DFT results

Within DFT-HSE06, the point defect Ca_Y (next to 12 Si) in Y2RhSi3 (space group #194) (1 in 8) (remark: doubtful: it includes the strain energy of another functional's geometry) is found to have an energy of substitution of 1.36 eV.
The (100) face of Zn2SiF8 (space group #12) (8.7 Å film) was studied in vdW-DF-cx, where its E_vac − E_CBM equals 4.39 eV.
MgCr5S8 (space group #119) was studied in DFT-PBEsol, where its unit-cell parameter a equals 7.065 Å and its cell parameter along the c axis equals 9.991 Å.
Within DFT-r2SCAN, Cl substituting for O (next to 2 Zr) in Ba3Zr2TaO9 (space group P-3m1) (1 in 18) is found to have a unit-cell parameter a of 5.937 Å, a cell parameter along the c axis of 7.331 Å, a mean distance between the dopant and its 2 nearest neighbours of 2.507 Å and a change in average atomic volume of 3.413 %.
Within DFT-r2SCAN, the neutral point defect Al_Rh in TaRh2Al (space group #139) (32-atom cell) is found to have a density of states within about 0.4 eV of the Fermi energy of 0.502 states/eV per atom.
Within rev-vdW-DF2, Ge substituting for C in Ta3AlC2 (space group P63/mmc) (1 in 16) (remark: doubtful: it includes the strain energy of another functional's geometry) is found to have an energy of substitution of 5.26 eV.
Within DFT-HSE06, the (100) surface of TiTa2W2Mo4 (space group C2/m) (19.2 Å film) (remark: doubtful: it includes the strain energy of another functional's geometry) is found to have an E_surf of 3.39 J/m².
The point defect Cu_Ni in SrNi2Ge (space group #194) (1 in 16) was studied in DFT-HSE06, where its density of states within about 0.4 eV of the Fermi energy equals 0.415 states/eV per atom.
Within AM05, Ca2GaAl (space group Cmcm) is found to have a density of states within about 0.4 eV of the Fermi energy of 0.618 states/eV per atom.
HfSHBr (space group #160) was studied in rev-vdW-DF2, where its atomic volume equals 17.5 Å3/atom.
Within DFT (LDA), the neutral point defect Ni_Nb in Nb2NiSi2 (space group #71) (35-atom cell, from the pure elements) (remark: doubtful: it includes the strain energy of another functional's geometry) is found to have an E_form of 2.49 eV.
Within DFT-HSE06, the (100) face of Ba2InO3Cl (space group #129) (8.4 Å film) is found to have an E_surf of 0.65 J/m².
Within rVV10, a neutral Rh vacancy (next to 10 Rh and 2 V) in VRh7 (space group Fm-3m) (32-atom cell) is found to have a density of states within about 0.4 eV of the Fermi energy of 1.163 states/eV per atom.
The (100) surface of ZnIn5Ga4 (space group C2/m) (8.4 Å film) was studied in DFT-HSE06 (remark: doubtful), where its density of states within about 0.2 eV of the Fermi energy equals 0.421 states/eV per atom.
Within rev-vdW-DF2, the (10-10) face of TiNb2Ru3 (space group #164) (11.4 Å film) is found to have a density of states within about 0.2 eV of the Fermi energy of 0.841 states/eV per atom.
Within HISS, the neutral point defect H_i in calcium ferrate(IV) (CaFeO3) (space group #62) (40-atom cell) is found to have a total spin magnetic moment of the cell of 33 μB and a largest on-site spin moment of 3.901 μB.
Within DFT-PBEsol, the neutral point defect Fe_In in Fe3In (space group #194) (24-atom cell, In-rich) is found to have an E_form of 1.08 eV.
Within GAM, the (100) face of YCuAs2 (space group #139) (3.9 Å film) is found to have a work function of 3.94 eV.
Within DFT-PBEsol, Ir5Rh4Co (space group #123) is found to have a C13 of 230.8 GPa, a C33 of 526.8 GPa, a C44 of 248.2 GPa, a largest on-site spin moment of 1.199 μB, a ν (Hill average) of 0.244 and a speed of sound (longitudinal, polycrystalline) of 5.872 km s⁻¹.
The (110) face of TaMn2Ge (space group #225) (4.2 Å film) was studied in DFT-HSE06, where its calculated bandgap energy equals 0.00 eV.
Within DFT-HSE06, the neutral point defect Ti_W (site 2 of 2) in W2TiSi2C5 (space group #160) (40-atom cell, from the pure elements) (remark: doubtful: it includes the strain energy of another functional's geometry) is found to have an E_form of -2.09 eV.
Within r²SCAN+rVV10, the (010) face of Nb3B4 (space group #71) (6.6 Å film) is found to have a density of states within about 0.2 eV of the Fermi energy of 0.575 states/eV per atom.
Within DFT-PBEsol, the point defect Si_B in CuBSSe (space group #24) (1 in 10) is found to have an energy of substitution of 1.40 eV.
The (100) face of V3W3Mo2 (space group #71) (4.6 Å film) was studied in DFT-PBEsol, where its density of states within about 0.2 eV of the Fermi energy equals 1.052 states/eV per atom.